At the r2SCAN level, the gallium–silicon complex (Ga_Hf–Si_Hf) in HfZrO4 (space group Pc) (polar orthorhombic phase, Hf and Zr in alternate (001) planes, charge -1, C1 symmetry, local vibrational mode: the highest of 3, mainly a stretch of O-Si) (remark: its lab check passed, but had no case like this) shows a ²⁸Si→³⁰Si isotope shift of the harmonic frequency for the defect's Si atom of -10.5 cm^-1 and a ¹⁶O → ¹⁸O isotope shift of the harmonic frequency for an O atom 1.64 Å from the defect Si atom of -15.6 cm^-1. According to r2SCAN, the tantalum–hydrogen complex (Ta_Hf–H_i) in polar orthorhombic HfO2 (space group Pca2_1) (charge -3, C1 symmetry, local vibrational mode: the highest of 3) has a Δω_harm (H→D at the defect) of -555.1 cm^-1 and a harmonic H/D frequency ratio with the defect's H replaced by D of 1.407. According to r2SCAN, B on Ga's site next to Ca on Ga's site in wurtzite GaN (space group P63mc) (charge -1, Cs symmetry, local vibrational mode: the highest of 8 found about its light atoms, mainly a stretch of N-B) (remark: the structure may be metastable in r2SCAN) has a ¹¹B→¹⁰B isotope shift of the harmonic frequency for the defect's B atom of 33.1 cm^-1 and a Δω_harm (¹⁴N → ¹⁵N at an N site 1.46 Å from the defect B) of -12.4 cm^-1.